With LAK on r2SCAN geometries, we obtain for a Ga atom (bonded to 4 O at 1.79 to 1.85 Å) in a-InGaZnO4 at a low density of 5.53 g/cm³ (defect-free, quenched sample 1) (remark: such values missed their lab check; a learned potential made the glass) a quadrupole interaction constant C_Q of the ⁷¹Ga nucleus of -10.6 MHz.